Computed values

compound	symmetry	case	theory	result
ScMoCr4	F-43m	Co_Cr defect, 25% Co doping	r²SCAN	a-axis length 6.840 Å; average distance from the impurity site to the 6 nearest atoms 2.470 Å; change in cell volume per atom -2.382 %
PdAg5Sn2	P3m1	-	GGA-PBEsol	a-axis length 3.064 Å; lattice constant c 18.11 Å